DFT results

crystal; case; functional; remark; result
CH3CH2I(a) → CH2CH2I(a) + H(a) on the Ru(0001) surface with a preadsorbed fluorine density of 11.8 atoms/nm²; lateral cell area: 1.02 nm²; rev-vdW-DF2; "this method missed its lab check on clean surfaces' barriers; the barrier may be far too high, as the path may not begin at the reactant's lowest pose"; "transition-state energy relative to the adsorbed reactant 1.82 eV; E_a of the reverse step, with the products adsorbed apart as the reference 0.14 eV; apparent activation barrier, referenced to the gas-phase reactant 0.45 eV"
the reaction BH2OC(CH3)(CHC(CH3)(O))* → BHOC(CH3)(CHC(CH3)(O))* + H* on Ir(111); -; RPBE//rev-vdW-DF2; "a lower, chelated state may have been missed; the barrier may be far too high, as the path may not begin at the reactant's lowest pose; an earlier saddle may be higher"; transition-state energy relative to the adsorbed reactant 0.24 eV